Q: What does PBEsol+D3(BJ) give for the (110) surface of rocksalt ClCs (12.2 Å thin film)?
A: The electron affinity χ is 1.22 eV.

Task: estimate the GGA-PBE result for a (10-11) film of Te (approx. thickness 10 Å, Se instead of the outermost Te).
Answer: ionization potential 4.95 eV